Computed values

## otherwise clean (001) surface of Si₀.₅Ge₀.₅, 2×1 reconstructed, reaction Cl* + H* → HCl(g) (recombinative desorption) at the two atoms of one dimer (Si-Cl and Si-H), surface cell area 2.46 nm²
r2SCAN+rVV10 results
remark: one random arrangement of the alloy; the saddle may be that of another motion
ZPVE correction to the activation barrier: -0.06 eV